First-principles data

rhombohedral AlSbO$_{3}$ in R3m, No. 160 by r2SCAN+rVV10 -> computed least direct gap 3.54 eV
PbGeF6 in R-3m by hybrid DFT (HSE06) -> computed least direct gap 7.52 eV
monoclinic Rb$_{2}$CaSnO$_{4}$ in P2/m, No. 10 by hybrid DFT (HSE06) -> computed least direct gap 3.62 eV
trigonal thallium molybdate by hybrid DFT (HSE06) -> computed least direct gap 4.05 eV, computed band gap with spin-orbit coupling 3.66 eV
tetragonal CaB$_{2}$C$_{2}$ in I4/mcm, No. 140 by hybrid DFT (HSE06) -> computed least direct gap 1.68 eV
CsSbO2 in C2/c by DFT (r2SCAN) -> computed least direct gap 2.78 eV
monoclinic sodium tellurite in P2$_{1}$/c, No. 14 by rev-vdW-DF2 -> computed least direct gap 3.20 eV
As4OS4 in C2/c by hybrid DFT (HSE06) -> computed least direct gap 2.39 eV